Simulation summary

carbon (Fd-3m), (V$_{\mathrm{C}}$–O$_{\mathrm{C}}$) defect complex, charge -1, spin 3/2, about Cs symmetry, nucleus: C with 4 C at 1.54 to 1.55 Å, 6.1 Å from the atom with the most spin, mean of 2 alike
functional: HSE
remark: the ground state is unsure
smallest-magnitude principal value of the ¹³C hyperfine tensor: 9.01 MHz
¹³C hyperfine tensor eigenvalue with the second-largest absolute value: 9.06 MHz
principal ¹³C hyperfine coupling constant of largest magnitude: 13.1 MHz
part of the ¹³C hyperfine constant a$_{iso}$ due to core-electron spin polarization: -1.20 MHz

4H-silicon carbide (P6$_{3}$mc), point defect Fe$_{\mathrm{Si}}$, 4H polytype, charge -2, spin 2, on the hexagonal site of Si, about Cs symmetry, nucleus: C with 3 Si at 1.81 to 1.82 Å and 1 Fe at 2.05 Å, 2.05 Å from the atom with the most spin
functional: HSE
remark: sensitive to the k-mesh
smallest-magnitude principal value of the ¹³C hyperfine tensor: 0.23 MHz
¹³C hyperfine tensor eigenvalue with the second-largest absolute value: -3.41 MHz
principal ¹³C hyperfine coupling constant of largest magnitude: -3.94 MHz
part of the ¹³C hyperfine constant a$_{iso}$ due to core-electron spin polarization: -0.14 MHz